DFT results

Task: estimate the GFN1-xTB (tight binding) result for beta-Sn in I41/amd (-3.6% uniaxial strain along [100], other dimensions held) (remark: doubtful).
Answer: energy difference ΔE with respect to the unstrained lattice -86.66 meV atom⁻¹ and uniaxial stress (tension positive) 5.355 GPa

Q: What does HSE06 hybrid DFT give for CsRbH2S2 in Pm (biaxial ε_∥ = +1.5%, (100) plane)?
A: The lowest q = 0 optical phonon frequency ν_opt (minus sign if imaginary) is 33.45 cm⁻¹.

Task: estimate the r2SCAN meta-GGA result for HfTi2Ag2NiAl3 in Amm2.
Answer: DOS within ~0.2 eV of E_F 0.560 states/eV per atom

Task: estimate the DFT-LDA result for BaMgPt2Al in I-4m2.
Answer: V/N 21 A^3/atom

Q: What does r2SCAN meta-GGA give for BaNiAs2 in Cmcm?
A: The V/N is 22 A^3/atom.

Q: What does RPA@r²SCAN give for MgGeN2 (magnesium germanium nitride) in Cm?
A: The formation energy per atom is -0.6 eV/atom.

Task: estimate the HSE06 hybrid DFT result for Hf2Si (dihafnium silicide) in I4/mcm.
Answer: V/N 19 A^3/atom

Task: estimate the r2SCAN meta-GGA result for the gallium aluminum arsenide Ga3Al2As5 in I-4m2.
Answer: lowest q = 0 optical phonon frequency ν_opt (minus sign if imaginary) 63.74 cm⁻¹, average κ_L at 300 K 34.40 W/m·K, in-plane (⊥ c) lattice thermal conductivity at 300 K 39.65 W/m·K and average lattice thermal conductivity of the isotopically pure crystal at 300 K 35.02 W/m·K

Q: What does PBEsol+SOC give for Mn2FeSi in P4/mmm (on the lattice of Mn2FeZn)?
A: The DOS within ~0.2 eV of E_F is 1.051 states/eV per atom, the largest on-site spin moment is 2.081 μB and the highest atom-resolved orbital moment m_L in absolute value is 0.043 μB.

Task: estimate the r²SCAN+SOC result for MoTiSiGe3 in C2 (biaxial ε_∥ = -1.5%, (010) plane) (remark: doubtful).
Answer: energy difference ΔE with respect to the unstrained lattice 7.142 meV atom⁻¹

Q: What does DFT (PBEsol) give for Mg2Ni3Si Laves phase?
A: The formation energy per atom is -0.5 eV/atom.

Task: estimate the PET-OMat-S (machine-learned potential) result for the Mg-Ni-Ga compound Mg2NiGa3 in Pmm2.
Answer: formation energy per atom -0.2 eV/atom

Task: estimate the HISS result for monoclinic scandium sesquioxide (-1.5% [001] uniaxial strain).
Answer: calculated E_g (direct) 6.396 eV
In the lab, unstrained Sc2O3 (Ia-3) shows a band gap of 6.0 eV (approximate).

Q: What does DFT-LDA give for alpha-molybdenum(IV) telluride (biaxial ε_∥ = -1%, (0001) plane)?
A: The calculated band-gap energy is 0.8 eV.
Experimentally, unstrained MoTe2 (P63/mmc) has a band gap of 1.0 eV (single crystal, resistivity versus temperature).

Q: What does PBEsol+D3(BJ)-ATM give for Al2Se5 in I4/m (+1% biaxial strain in the (001) plane)?
A: The lowest q = 0 optical phonon frequency ν_opt (minus sign if imaginary) is 100.2 cm⁻¹, the mean clamped-ion dielectric constant is 10.92, the long-wavelength index of refraction (isotropic average) is 3.304 and the n_e − n_o is -0.861.

Task: estimate the r²SCAN+D3(BJ) result for Te4As3PI4 in P3m1 (remark: without LO-TO splitting).
Answer: highest optical phonon frequency at Γ 258 cm⁻¹